Formula & System & Functional & Remark & TS energy vs. gas-phase reactant [eV] \\
\hline
transfer of one hydrogen atom from HCOOH* to the surface, leaving HCOO*, on Ru(0001) initially covered with 1.3 EtCp groups/nm² & 1.59 nm² cell & RPBE//rev-vdW-DF2 & any barrier to entering the layer is left out & 0.37 \\
*(CH3)3CNH2 → *CH3C(CH2)(CH3)NH2 + *H on Ir(111) predosed with fluorine to 11.6 atoms nm⁻² & 1.03 nm² cell & rev-vdW-DF2 & this method missed its lab check on clean surfaces' barriers; any barrier to entering the layer is left out & -2.99 \\
the reaction Ir(EtCp)(cod)* → Ir(cod)* + (EtCp)* on Al/Ir-terminated IrAl(110) & cod: 1,5-cyclooctadiene & RPBE//rev-vdW-DF2 & the saddle is mainly another motion than the bond's breaking & 1.95 \\
dissociation of adsorbed AlH2I into adsorbed AlHI and H on Mo(110) & - & RPBE//rev-vdW-DF2 & - & -2.76 \\
reaction HF* → F* + H* on Al-terminated θ-CuAl2(001) precovered with 10.9 F per nm² & 1.46 nm² cell & r²SCAN+rVV10//rev-vdW-DF2 & the same calculation in rev-vdW-DF2 missed its lab check on clean surfaces' barriers; the layer has a lower arrangement that the search missed; the barrier may be too high, as the path starts above the reactants' lowest state; the surface itself rearranges; counts from the reactant's rearranged layer; the top may be too high, as its layer is in a higher form than the reactant's; the search may have missed a lower arrangement of the layer; may include a further rebuilding of the surface; any barrier to entering the layer is left out; the saddle is mainly another motion than the bond's breaking & 0.14 \\
*CH3OH → *CH2OH + *H on CO*-precovered Rh(111), 6.0 CO* nm⁻² & 1.01 nm² cell & rev-vdW-DF2 & this method missed its lab check on clean surfaces' barriers; any barrier to entering the layer is left out & -0.36 \\
dissociation of adsorbed SiH3I into adsorbed SiH3 and I on Cu(111) & - & RPBE//rev-vdW-DF2 & - & 0.43 \\
SiCl3OCH(CH2N(CH3)2)(CH3)* → dmap* + SiCl3* on Si-terminated NiSi2(111) & dmap: 1-dimethylamino-2-propoxide & RPBE//rev-vdW-DF2 & a lower path, on which other bonds change too, may exist; only an estimate, as no saddle converged & 2.32 \\
reaction Co(iPr-dad)2* → Co(CH3CH(CH3)NCHCNCH(CH3)CH3)(iPr-dad)* + H* on Co/Si-terminated CoSi(100) & iPr-dad: 1,4-diisopropyl-1,4-diazabutadiene & rev-vdW-DF2 & this method missed its lab check & -1.35 \\
H loss from SiHBr3* to give SiBr3* and H* on Si-terminated C49-TiSi2(021) (a axis shortest, b axis longest) & - & RPBE//rev-vdW-DF2 & - & 0.65 \\
MoOCl4* → MoOCl3* + Cl* on O-precovered, Si-terminated tetragonal MoSi2(112) (12.1 O/nm²) & 1.24 nm² cell & r²SCAN+rVV10//rev-vdW-DF2 & the same calculation in rev-vdW-DF2 missed its lab check on clean surfaces' barriers; the layer has a lower arrangement that the search missed; the surface itself rearranges; may include a further rebuilding of the surface; any barrier to entering the layer is left out; the top lies below the separated reactants or products & -2.20 \\
loss of one O atom from adsorbed CO2 to the surface, forming CO* and O*, on Si-terminated TaSi2(10-12) & - & r²SCAN+rVV10//rev-vdW-DF2 & the same calculation in rev-vdW-DF2 missed its lab check & -0.16 \\
Al(CH2CHCH2)(CH3)2(ads) → Al(CH2CHCH2)(CH3)(ads) + CH3(ads) on mixed-terminated (Al/Co) CoAl(110) & - & r²SCAN+rVV10//rev-vdW-DF2 & the same calculation in rev-vdW-DF2 missed its lab check; the path may not begin at the reactant's pose; the slab's lower magnetic state isn't used & -2.73 \\
dissociation of adsorbed RhF6 into adsorbed RhF5 and F on Al/Rh-terminated RhAl(110) with 11.9 preadsorbed H atoms per nm² & 1.01 nm² cell & RPBE//rev-vdW-DF2 & only an estimate, as no saddle converged; a reactant or product has no intact minimum & -5.30 \\
reaction NiCp2* → Ni(cyclo[CCHCHCHCH])(Cp)* + H* on Ni/Si-terminated NiSi(111) precovered with 2.6 H per nm² & 1.54 nm² cell & r²SCAN+rVV10//rev-vdW-DF2 & the same calculation in rev-vdW-DF2 missed its lab check on clean surfaces' barriers; any barrier to entering the layer is left out & -0.48 \\